DFT results

formula & space group & theory & remark & calculated band gap [eV] \\
\hline
AlSc₂YN₄ & Pmmm & DFT-LDA & doubtful: the gap is so narrow that the bands may be crossed or inverted & 0.1 \\
SnMg₂GeO₆ & R3 & HSEsol & - & 3.9 \\
Al₂CS & R3m & HSEsol & - & 1.7 \\
Ni₈TiZrAs₄ & Cmmm & PW91 & - & 0.0 \\